DFT results

Task: estimate the r2SCAN result for Hf$_{2}$TiSiC$_{4}$ in P3m1, no. 156 (P3m1 order with 20% unlike pairs).
Answer: volume per atom 13.8 Å^3/atom

Q: What does r2SCAN give for SnSi4C in Imm2 (-3.6% biaxial strain in the (001) plane) (remark: doubtful)?
A: The strain energy is 24.33 meV atom⁻¹.

Q: What does SCAN+rVV10 give for AuCuFe$_{2}$O$_{4}$ in P$\bar{6}$m2, no. 187 (+1.2% biaxial strain in the (0001) plane)?
A: The density of states within about 0.2 eV of the Fermi energy is 0.382 states/eV per atom, the degree of spin polarisation around E$_{F}$ is -66.87 %, the maximum local spin moment is 4.105 μ_B, the strain energy is 1.746 meV atom⁻¹ and the mean biaxial stress (tension positive) is 2.698 GPa.

Q: What does PBEsol give for TiCo2NiSi5 in P3m1?
A: The volume per atom is 13.2 Å^3/atom.

Task: estimate the r2SCAN result for HfZr$_{2}$N in Immm, no. 71 (-1.5% biaxial strain in the (001) plane).
Answer: a-axis length 3.303 Å, unit cell dimension b 4.304 Å, c lattice constant 9.971 Å, density 8.786 g/cm³, avg. NN distance r$_{NN}$ 2.208 Å and shortest bond length from Zr to its first coordination sphere 2.265 Å

Task: estimate the MACE-MPA-0 (machine-learned potential) result for MgB2GeO6 in R-3.
Answer: elastic stiffness c44 70.29 GPa, Hill-averaged Poisson ratio 0.237, v$_{L}$ (polycrystal) 8.630 km s⁻¹, polycrystalline shear wave velocity 5.066 km s⁻¹ and Debye temperature derived from elastic moduli 803.3 K

Q: What does PBEsol give for In$_{4}$Ga$_{3}$AlAs$_{8}$ in P$\bar{4}$m2, no. 115 (+3% uniaxial strain along [110])?
A: The volume per atom is 25.7 Å^3/atom.

Q: What does TASK give for RuNa3F7 in Cm?
A: The total magnetic moment per atom is 0.18 μB per atom.

Q: What does HSE06+D3(BJ) give for AgCoCl$_{3}$ in Cmc2$_{1}$, no. 36?
A: The maximum local spin moment is 2.646 μ_B.

Task: estimate the PET-OMat-S (machine-learned potential) result for In$_{6}$Se$_{3}$S$_{2}$ in R$\bar{3}$m, no. 166.
Answer: formation energy -0.42 eV per atom

Task: estimate the LDA result for Cu$_{2}$SiSe$_{3}$ in Cc, no. 9.
Answer: formation energy -0.18 eV per atom

Task: estimate the r2SCAN0 result for CsRbMgH$_{4}$ in Cmcm, no. 63.
Answer: computed energy gap 5.09 eV

Task: estimate the MACE-MPA-0 (machine-learned potential) result for Li7NbO6 in R3 (+2% biaxial strain in the (11-20) plane).
Answer: strain energy 4.141 meV atom⁻¹ and mean biaxial stress (tension positive) 3.389 GPa

Task: estimate the SG4 result for ordered Nb$_{3}$As$_{0.75}$P$_{0.25}$ in Fm$\bar{3}$, no. 202 (remark: doubtful: the average over energy may be far from the value at the Fermi level itself, and can even change the other way).
Answer: density of states within about 0.4 eV of the Fermi energy 0.644 states/eV per atom

Task: estimate the HSE06 result for GaBAs$_{2}$ in P$\bar{4}$m2, no. 115.
Answer: computed energy gap 1.11 eV

Q: What does GFN1-xTB (tight binding) give for WMo$_{3}$S$_{6}$Se$_{2}$ in Imm2, no. 44 (remark: doubtful: it relaxed to a cell whose proportions differ from the given one's by over 8%; without LO-TO splitting)?
A: The top zone-centre optical mode is 403 cm^-1.